Simulation summary

With r2SCAN, we obtain for cleavage through a sheet of Cd on Cu sites in the (100) plane of Cu in Fm-3m (3.92 Cd per nm² or 1 per 4 primitive cells of the plane, neutral cell, cut between atomic planes 1.79 Å apart) (remark: not checked against measurements) a relaxed work of separation (both faces together) of 2.81 J/m².

Calculations on a C atom (bonded to 2 H and C, and to Ge of the surface; one of 2 alike) of intact adsorbed C2H4 on bare Ge(100) p(2×2) surface with tilted dimers (θ = 0.78 nm⁻²) with HSE06 ΔSCF on r²SCAN+rVV10 geometries yield a core-level C 1s binding energy (from the vacuum level of the adsorbate-free surface, calibrated to one measured line) of 288.54 eV.

With r²SCAN+rVV10, we obtain for polar orthorhombic (Pca21) HfO2 with Y on 12.5% of the cation sites and compensating vacancies on 3.12% of the O sites ((001) film at 0% biaxial strain, one quasi-random Hf28Y4O62 cell, uniform polarization reversal through the tetragonal structure) (remark: this method missed its lab check; the tetragonal structure is distorted; real films switch at far lower fields) an intrinsic coercive field from the path's steepest slope (forward) of 11.1 MV/cm and an intrinsic coercive field from the path's steepest slope (backward) of 8.6 MV/cm.

Calculations on perovskite BaZrO3 with 2 substitutional Sc_Zr and 1 V_O in 8 formula units (lowest in energy of the arrangements tried, relaxed to σij = 0, P4/mmm space group) with HSE06 on r²SCAN+rVV10 geometries (remark: not checked against measurements; its symmetry isn't settled) yield a computed band gap of 4.3 eV.